Q: What does r2SCAN give for KS4SiYb (P21) (at 300 K)?
A: The phonon frequency at which cumulative κ_lat reaches 50% of the total is 32 cm-1 and the phonon frequency at which cumulative κ_lat reaches 90% of the total is 62 cm-1.

Q: What does r2SCAN+U give for CoO24P6Ti4 (R-3)?
A: The single-axis rms displacement u_rms (Co, 298 K) is 0.088 Å, the single-axis rms displacement u_rms (Ti, 298 K) is 0.067 Å, the single-axis rms displacement u_rms (P, 298 K) is 0.068 Å and the single-axis rms displacement u_rms (O, 298 K) is 0.099 Å.

Task: estimate the r2SCAN result for B6Ba2O12Sr (R-3c).
Answer: single-axis rms displacement u_rms (Ba, 0 K) 0.039 Å, single-axis rms displacement u_rms (Sr, 0 K) 0.042 Å, single-axis rms displacement u_rms (B, 0 K) 0.058 Å and single-axis rms displacement u_rms (O, 0 K) 0.065 Å

Q: What does r2SCAN give for Gd2SCl4 (C2/c)?
A: The net magnetic moment μ is 0.00 Bohr magnetons per atom.

Task: estimate the HSE06 with spin–orbit coupling result for n-type carriers in cesium trivanadate (CsV3O8) (P21/m).
Answer: S (300 K, doping 1e+18 cm⁻³) -638 μV K⁻¹, S (300 K, doping 1e+19 cm⁻³) -440 μV K⁻¹, S (300 K, doping 1e+20 cm⁻³) -242 μV K⁻¹ and S (300 K, doping 1e+21 cm⁻³) -65 μV K⁻¹

Task: estimate the r2SCAN result for US2O9 (P-1).
Answer: wavenumber of the most intense infrared band 1188 cm-1, infrared intensity IIR of the strongest IR-active phonon 2557 km/mol, summed IR intensity ΣI_IR 9005 km/mol and max. polar LO freq. 1407 cm-1

Q: What does r2SCAN with spin–orbit coupling give for n-type carriers in Cu2S2TeZr (C2/m) (remark: The undoped crystal's own electrons and holes change the coefficient by 10 μV/K or more up to 10¹⁸ per cm³ at 300 K, up to 10¹⁹ at 600 K and up to 10²⁰ at 900 K, and the second set's often at heavier doping and lower temperature too. Those values, of which some even have their sign reversed, hang on the gap, and on giving electrons and holes the same relaxation time. r2SCAN usually makes a gap too narrow. HSE06 gives these bands a gap of 0.65 eV)?
A: The largest ratio of power factor to scattering time at 300 K is 5.2 ×10¹⁰ W/(m K² s), the largest ratio of power factor to scattering time at 600 K is 13 ×10¹⁰ W/(m K² s) and the largest ratio of power factor to scattering time at 900 K is 17 ×10¹⁰ W/(m K² s).

Q: What does r2SCAN give for tin(IV) pyrophosphate (SnP2O7) (P-1)?
A: The average on-site force constant of Sn is 466 N/m, the average on-site force constant of P is 1040 N/m and the average on-site force constant of O is 388 N/m.